Calculated properties

* Cs₃Y₃Zn₃BiSe₈ in No. 8, middle pair: hybrid DFT (HSE06) (remark: doubtful: it includes the strain energy of another functional's geometry) pair interaction energy (negative = attractive) -0.446 eV